Simulation summary

Q: What does PBEsol give for ScInGeSiO7 (P1)?
A: The CBM effective mass is 0.43 m0.

Q: What does PBEsol give for zinc blende gallium bismuthide (F4̄3m)?
A: The lattice parameter a is 6.327 Å, the crystallographic density D_x is 7.311 g/cm^3, the ⟨d_NN⟩ is 2.739 Å and the shortest interatomic distance is 2.739 Å.

As measured, AlN (P63mc) has a = 3.111, c = 4.978 Å and a density of 3230 kg/m³ (wurtzite, 300 K).
Task: estimate the PBEsol result for wurtzite AlN (P63mc).
Answer: lattice parameter a 3.121 Å, cell parameter along the c axis 4.996 Å, crystallographic density D_x 3.231 g/cm^3, ⟨d_NN⟩ 1.896 Å and shortest interatomic distance 1.896 Å

Q: What does PBE+D3 give for Al₂NP (P3m1)?
A: The computed band gap is 0.0 eV.